Simulation summary

Within ωB97X-D3(BJ), the gas-phase reaction of the precursor Rh(C2H4)(acac) with the co-reactant CH4, giving RhH(C2H4)(acac)(CH3) by oxidative addition (acac: acetylacetonate) is found to have a Hirshfeld charge of the rhodium atom in the product of 0.39 e.
Within ωB97X-D3(BJ), the gas-phase oxidative addition Rh(C2H4)Cp + HF → RhH(C2H4)CpF is found to have a Hirshfeld charge of the rhodium atom in the product of 0.41 e.